Simulation summary

ωB97X-D3(BJ) run on product complex for the gas-phase protonolysis reaction Pt(NH2)3F3 + NH3 → Pt(NH2)4F2 + HF, 2S+1 = 1 (remark: spin-contaminated) finished: interatomic distance R(Pt-F) for the bond cleaved during the reaction = 3.55 Å, Mayer bond order (MBO) of the Pt–F bond cleaved during the reaction = 0.03, interatomic distance R(H-N) for the bond cleaved during the reaction = 2.64 Å, Mayer bond order (MBO) of the H–N bond cleaved during the reaction = 0.00, Pt–N distance (bond formed in the reaction) = 1.91 Å, Pt-N Mayer bond order (bond formed by the reaction) = 1.03
ωB97X-D3(BJ) run on gaseous PtF(acac)⁺, doublet, cation of: (acetylacetonato)fluoroplatinum finished: platinum–fluorine distance = 1.850 Å, minimum center–ligand bond length r(Pt–O) = 1.890 Å, longest Pt–O distance from the central atom to a ligand = 1.929 Å, smallest F–Pt–O bond angle = 92 degrees, widest F–Pt–O angle = 173 degrees, angle O-Pt-O = 95 degrees